Simulation summary

With hybrid DFT (HSE06), we obtain for a pair made of a Mn-on-Ga substitution and H in an interstitial position (Mn_{Ga}–Hᵢ) in gallium nitride (GaN) (charge +1, spin 2, about Cs symmetry, nucleus: H with 1 N at 1.01 Å and 1 Mn at 1.94 Å, part of the defect, 1.94 Å from the atom with the most spin) a ¹H principal hyperfine coupling constant (smallest in magnitude) of -19.1 MHz, a ¹H A-tensor principal component of second-largest magnitude of -19.2 MHz and a largest-magnitude eigenvalue of A(¹H) of 20.3 MHz.

With hybrid DFT (HSE06), we obtain for a pair made of a Zr-on-La substitution and H in an interstitial position (Zr_{La}–Hᵢ) in hexagonal La₂O₃ (charge +1, spin 1/2, about C1 symmetry, nucleus: H with 1 O at 1.02 Å, 1 Zr at 2.42 Å and 3 La at 2.69 to 2.91 Å, part of the defect and with the most spin) (remark: this charge is never the stable one) a ¹H principal hyperfine coupling constant (smallest in magnitude) of -20.2 MHz, a ¹H A-tensor principal component of second-largest magnitude of -21.3 MHz and a largest-magnitude eigenvalue of A(¹H) of 64.0 MHz.

Calculations on a pair made of a Be-on-Al substitution and H in an interstitial position (Be_{Al}–Hᵢ) in aluminum nitride (AlN) (charge -1, spin 1/2, about Cs symmetry, nucleus: H with 3 Al at 1.94 to 2.05 Å and 3 N at 2.01 to 2.14 Å, part of the defect and with the most spin) with hybrid DFT (HSE06) (remark: this charge is never the stable one) yield a ¹H principal hyperfine coupling constant (smallest in magnitude) of 1102 MHz, a ¹H A-tensor principal component of second-largest magnitude of 1103 MHz and a largest-magnitude eigenvalue of A(¹H) of 1108 MHz.

With hybrid DFT (HSE06), we obtain for a pair made of a Sc-on-Hf substitution and H in an interstitial position (Sc_{Hf}–Hᵢ) in orthorhombic hafnium oxide (HfO₂) (Pca2₁) (charge -1, spin 1/2, about C1 symmetry, nucleus: H with 1 O at 1.03 Å, 2 Hf at 2.32 to 2.57 Å and 1 Sc at 2.39 Å, part of the defect and with the most spin) (remark: this charge is never the stable one; the electron may be partly the host's own) a ¹H principal hyperfine coupling constant (smallest in magnitude) of -1.34 MHz, a ¹H A-tensor principal component of second-largest magnitude of -6.83 MHz and a largest-magnitude eigenvalue of A(¹H) of 59.9 MHz.

Calculations on a pair made of a N-on-O substitution and H in an interstitial position (N_{O}–Hᵢ) in θ-Al₂O₃ (C2/m) (charge +1, spin 1/2, on the O site with 3 Al at a mean 1.79 Å, about C1 symmetry, nucleus: H with 1 O at 1.07 Å, part of the defect, 3.15 Å from the atom with the most spin) with hybrid DFT (HSE06) (remark: this charge is never the stable one) yield a ¹H principal hyperfine coupling constant (smallest in magnitude) of -2.03 MHz, a ¹H A-tensor principal component of second-largest magnitude of -2.14 MHz and a largest-magnitude eigenvalue of A(¹H) of 4.45 MHz.

With hybrid DFT (HSE06), we obtain for a pair made of a Mg-on-Ga substitution and H in an interstitial position (Mg_{Ga}–Hᵢ) in gallium arsenide (GaAs) (charge -1, spin 1/2, about Cs symmetry, nucleus: H with 1 As at 1.71 Å and 1 Mg at 2.08 Å, part of the defect and with the most spin) (remark: this charge is never the stable one; not fully relaxed) a ¹H principal hyperfine coupling constant (smallest in magnitude) of 418 MHz, a ¹H A-tensor principal component of second-largest magnitude of 421 MHz and a largest-magnitude eigenvalue of A(¹H) of 423 MHz.